First-principles data

- CsRbO in P21/c: r²SCAN+rVV10 volume 26.2 Å³ per atom